compound, system, functional, remark, greatest force pulling the departing fragment back [eV/Å], rise of the departing fragment at the greatest force [Å]
"initially bare monoclinic HfO2(-111), then modified (O replaced by 2 F: 10.7 per nm²)", "recoil ejection of HfF5 from the surface, kick along the outward normal to the group HfF5 as a whole with ligands that it shared with its neighbours, which has 2 Hf-F and 3 F-Hf bonds to the surface and whose Hf lies 1.89 Å below the highest atom, 1.31 nm² cell at 0 K, one trajectory after a recoil of 8.789 eV, the departing fragment being the kicked atoms with any ligands that hung on them, less any that have broken away", r²SCAN molecular dynamics, "may be off, as the trajectory didn't conserve energy well", 5.29, 0.61